We ran HSE06 on r²SCAN geometries on a Zn atom (bonded to 4 O; 3.09 Å from the defect) at an O vacancy holding two H (charge 0; as two H on metals; the missing O was bonded to 3 Zn; nearest metals Zn at 1.6 Å, Zn at 2.1 Å, Zn at 2.3 Å, Zn at 3.1 Å and In at 3.7 Å) in amorphous InGaZnO4 (cooled at 270 K/ps) (remark: such values missed their lab check; a learned potential made the glass) and found that its QCC C_Q for Zn-67 is 17.6 MHz.